First-principles data

## the reaction CH2C(CH2)NC* → CH2CCH2* + CN* on Ni-terminated δ-Ni2Si(100) (axes b < a < c) precovered with 7.6 Si per nm², 1.05 nm² cell
rev-vdW-DF2 results
remark: not checked against measurements
reaction energy (each species adsorbed separately): 0.16 eV

## clean rutile GeO2(110) slab, ordered monolayer of the thiol C4H10S (R-SH → RS* + H*, R = butyl, H* on a surface anion)
rev-vdW-DF2 results
remark: not checked against measurements; sensitive to the slab's thickness; a small difference, which magnifies errors; at one density or more, not every molecule is bonded to the surface; at one density or more, protons moved, so the layer isn't quite the equation's product
reaction energy per added molecule (on going from 3.74 to 4.20 per nm², negative if favourable): -0.9 eV

## C_i at an asymmetric Σ27 GB in bcc W ((1 -4 1)/(-11 -4 5), 35.4°), site at rank 55 of 77 in descending stability according to a machine-learned interatomic potential, solute atoms per area 0.78 nm⁻²
r2SCAN + Landauer transport results
remark: this method missed its lab check on pure metals' clean boundaries; may depend on the cell's size
specific resistance added to the clean boundary's: 0.057 fΩ m²
specific resistance: 1.51 fΩ m²
mean electron reflection probability (incident from the (1 -4 1) grain): 56.9 %
mean electron reflection probability (incident from the (-11 -4 5) grain): 55.9 %
Landauer conductance per area: 0.3735 ×10¹⁵ S/m²

## trigonal Ta2N in P-31m, #162, V_N–B complex, lowest-energy N site, B coordinated to 6 Ta
r²SCAN results
vibrational energy ħω of B in the fixed host (lowest of three modes): 90 meV
vibrational energy ħω of B in the fixed host (middle of three modes): 91 meV
vibrational energy ħω of B in the fixed host (highest of three modes): 91 meV

## 4H-SiC in P63mc, #186, Hg_Si, 4H polytype, charge 0, spin 1, on the hexagonal site of Si, about Cs symmetry, nucleus: C with 3 Si at 1.84 to 1.86 Å and 1 Hg at 2.19 Å, 3.54 Å from the atom with the most spin, mean of 2 alike
DD-PBE0 on HSE06 geometries results
isotropic ¹³C hyperfine coupling a: 13.5 MHz
axial ¹³C hyperfine coupling b (A∥ = a + 2b): 16.1 MHz
net spin on the atom (in its Voronoi cell): 0.355 electrons

## OH-terminated β-Ga2O3(010) with 5.8 terminal and 5.8 bridging hydroxyls per nm², C atom (in C2H3O2; bonded to 3 H and C) of the adsorbed product of the step OH* + AcOH → OAc* + H2O, surface coverage 0.73 nm⁻²
PBEsol ΔSCF on r2SCAN+rVV10 geometries results
remark: not checked against measurements; the product may have lower forms
core-level C 1s binding-energy shift (relative to C bonded to 3 H and C in gaseous AcOH): -0.93 eV

## the aqueous oxidation of the Si-P bond of Si(OH)3-PH2 (a cluster model of phosphorus-doped silicon) by H2O2, 3 further explicit waters, etchant at 1 mol/L, multistep oxidation
ωB97M-V/C-PCM//B3LYP-D4 results
remark: this method missed its lab check; a lower path may exist
Gibbs energy barrier at 25 °C (largest rise from the reactants or any minimum reached first): 115.8 kJ/mol
log10 of the Eyring rate per bond in s⁻¹ (25 °C, 1 mol/L of etchant): -7.5

## monoclinic HfO2 in P21/c, #14, Ta_Hf–In_Hf pair, charge -1, spin 1/2, about C1 symmetry, nucleus: O with 3 Hf at 2.16 to 2.25 Å and 1 Ta at 2.17 Å, 2.17 Å from the atom with the most spin
PBEsol on HSE06 geometries results
isotropic ¹⁷O hyperfine coupling a: 2.00 MHz
axial ¹⁷O hyperfine coupling b (A∥ = a + 2b): -3.95 MHz
quadrupole coupling eQVzz/h of ¹⁷O: -1.02 MHz
net spin on the atom (in its Voronoi cell): 0.043 electrons

## amorphous In-Zn-O with In:Zn = 1:2, O atom (bonded to 1 In and 3 Zn; 2.99 Å from the defect) at interstitial H (charge -1; as H on metal; nearest metals Zn at 1.7 Å, In at 2.0 Å, Zn at 2.7 Å, In at 2.8 Å and Zn at 2.9 Å)
LAK on r2SCAN geometries results
remark: such values missed their lab check; a learned potential made the glass; usually not the lowest form at this charge; includes a lasting rearrangement of the glass
quadrupole coupling C_Q of ¹⁷O: -2.34 MHz

## bare Al(111), Cl atom (bonded to Ta; Cl-Ta 2.37 Å) of intact adsorbed TaCl5, coverage 0.91 per nm²
r2SCAN on r2SCAN+rVV10 geometries results
Bader charge of Cl (ground state): -0.55 e

## GaN, H_i–O_N pair, spin magnetic moments of 1 and 0 μB in charge states +1 and 0, respectively, metastable in charge state 0
HSE results
remark: one charge is never the lowest (negative U); the pair isn't bound at some charges
mass-weighted displacement ΔQ between the charge states (+1/0): 2.46 amu^½ Å
largest displacement of an atom between the charge states (+1/0): 0.52 Å

## Tb-doped polar orthorhombic Hf0.5Zr0.5O2 (Pca2₁) with Tb on 18.8% of cation sites and charge-compensating vacancies on 4.69% of O sites, σ = 0, single SQS configuration, Hf13Zr13Tb6O61
r2SCAN+rVV10 results
remark: the polar phase is strongly distorted; a more distorted form of the stress-free polar phase is lower
density: 8.141 g/cm³
effective polar phonon frequency: 266 cm-1

## the product complex of the gas-phase protolysis AlH(CH3)2 + H2O2 → AlH(CH3)(OOH) + CH4, singlet
ωB97X-D3(BJ) results
H-C distance (bond that the reaction forms): 1.10 Å
H-C Mayer bond order (bond that the reaction forms): 0.97

## amorphous oxide with a metal composition of In:Ga:Zn = 2:1:1, O atom (bonded to 3 In and 1 Zn; 3.94 Å from the defect) at interstitial H (charge +1; as a hydroxyl; nearest metals Zn at 2.5 Å, In at 2.6 Å, Zn at 2.7 Å, Ga at 2.9 Å and Zn at 2.9 Å)
HSE06 on r2SCAN geometries results
remark: such values missed their lab check; a learned potential made the glass; includes a lasting rearrangement of the glass; the sign means little, as η is near 1
quadrupole coupling C_Q of ¹⁷O: -1.26 MHz

## *SiHF → *SiF + *H over Ir(100)
rev-vdW-DF2 results
remark: this method missed its lab check; the saddle is mainly another motion than the bond's breaking
activation barrier from the adsorbed reactant: 0.02 eV

## cubic AlSb in F-43m, #216, substitutional Ga on the Al site at the Al-core 30° Shockley partial, Burgers vector 1/6⟨112⟩, line along ⟨110⟩, glide plane (111), core structure: glide set, with its core atoms paired along the line, one defect per 17.5 Å of line
HSE06 on r2SCAN geometries results
remark: the same calculation in r2SCAN missed its lab check in Si
binding energy to the dislocation (positive if they attract, charge 0): 0.18 eV

## the transition state of the gas-phase silylation HfI4 + SiHCl3 → Hf(SiCl3)I3 + HI, singlet path
ωB97X-D3(BJ) results
H-I distance (forming bond): 1.70 Å
H-I Mayer bond order (forming bond): 0.70

## Al(CH3)F adsorbate on NiAl(100), Al-terminated
r2SCAN+rVV10//rev-vdW-DF2 results
remark: the same calculation in rev-vdW-DF2 missed its lab check
formation energy (against Al(s), CH4(g), HF(g) and H2(g)): -2.43 eV

## clean wz-ZnO(10-10) surface, surface O atom (bonded to Zn, and to Si of the adsorbate; 1.3 Å above the adsorbate-free surface's top heavy atom) beside the adsorbed product of the step SiH3* → SiH2* + H* (earlier: SiH3(NiPr2) dissociates at its bond to NiPr2), surface coverage 0.75 nm⁻²
HSE06 ΔSCF on r2SCAN+rVV10 geometries results
remark: its lab check passed, but had no case like this; the product may have lower forms
core-level O 1s binding energy (from the vacuum level of the adsorbate-free surface, calibrated to one measured line): 535.32 eV
core-level O 1s binding-energy shift (relative to the substrate's own line): -0.06 eV

## substitutionally Ta-doped MgZnO2 (Pmc21, 6.25% of Mg sites, 1.3×10²¹ cm⁻³), ordered alloy, periodic array of neutral dopants, at the undoped r2SCAN lattice, site symmetry 1, no spin-orbit coupling
r²SCAN results
remark: not checked against measurements; another form is close in energy, and other methods may prefer it
band velocity relative to the undoped band's (corrected for the array's band folding, at the Fermi surface): 0.78
spectral weight kept by the unfolded band (at the Fermi surface): 75 %
share of the band on Ta (at the Fermi surface): 16 %
share of the band on the replaced atom before doping (at the Fermi surface): 0.6 %

## the gas-phase reaction CoCp(CO)2 + Si(OH)(OSiH3)3 → Co(OH)(CO)2 + Si(OSiH3)3(cyclo[CHCHCHCHCH]), second reactant: a molecular model of a lone silanol; surface modeled: silica
ωB97X-D3(BJ) results
Co-C distance (reacting bond in the first reactant): 2.06 Å
Co-C Mayer bond order (reacting bond in the first reactant): 2.08
Hirshfeld charge on the Co in the first reactant: 0.00 e
Si-O distance (reacting bond in the second reactant): 1.63 Å
Si-O Mayer bond order (reacting bond in the second reactant): 1.34
Hirshfeld charge on the Si at the reaction site in the second reactant: 0.61 e

## isolated system of one neutral rhenium atom and one neutral thallium atom, collision treated classically, repulsive wall only, lowest state found, as a function of relative translational energy
scalar-relativistic CCSD(T) results
remark: not checked against measurements; less sure, as one determinant describes the pair poorly
momentum-transfer cross section (at 100 eV): 6.00 Å²
momentum-transfer cross section (at 300 eV): 3.90 Å²

## Si-O hydrolysis of SiF3-OHf(OH)3 (Hf silicate cluster) aided by H3PO4(aq), plus 3 explicit H2O, etchant conc. 1 M, proceeding associatively
r2SCAN-D4/SMD//B3LYP-D4 results
remark: this method missed its lab check; in ωB97M-V/SMD it lies below a neighboring minimum, so is no barrier from that side; includes the metal's uptake of water; the metal may hold too few waters; forms with a further bridge, which can be much lower, were left out
Gibbs energy of the second transition state relative to the separated reactants (H transfer, 25 °C): -44.6 kJ/mol
Gibbs energy of the fourth transition state relative to the separated reactants (H transfer, 25 °C): -36.7 kJ/mol

## amorphous In-Zn oxide (In:Zn = 2:1), In atom (bonded to 5 O; 3.43 Å from the defect) at an O vacancy holding one H (charge -1; as H on metal; the missing O was bonded to 2 In and 1 Zn; nearest metals In at 1.4 Å, In at 2.0 Å, Zn at 3.1 Å, Zn at 3.2 Å and In at 3.7 Å)
r²SCAN results
remark: such values missed their lab check, which had only other elements; a learned potential made the glass; metals trap two of the electrons, and in HSE06 such forms are almost never as stable as charge +1; includes a lasting rearrangement of the glass; the sign means little, as η is near 1
quadrupole coupling C_Q of ¹¹⁵In: -208 MHz
field-gradient asymmetry η: 0.94